Q: What does r2SCAN ΔSCF on r2SCAN+rVV10 geometries give for a surface Hf atom (bonded to 6 O and H; 3.0 Å below the adsorbate-free surface's top heavy atom) beside intact adsorbed SiH3Cl on OH-terminated amorphous HfO2 (6.7 OH nm⁻²) (adsorption density 0.84 nm⁻²) (remark: its lab check passed, but had no case like this; one small patch, and a learned potential made the glass; at best metastable, as a reacted form is lower; less sure for a transition metal in a compound)?
A: The Hf 4f7/2 core-level shift with respect to the substrate line is 0.26 eV, the initial-state contribution to the Hf 4f7/2 core-level shift relative to the substrate peak is 0.14 eV and the ΔBE_final(Hf 4f7/2) vs. substrate peak is 0.12 eV.